Computed values

Formula; Symmetry; System; Functional; Formation energy [eV]
Ti2ON2; P1; neutral N vacancy, N-rich; r2SCAN; 2.0
Lu₈Si₄O₁₉; No. 1; neutral silicon vacancy (V_Si), silicon chemical potential at its upper limit; r2SCAN; 1.7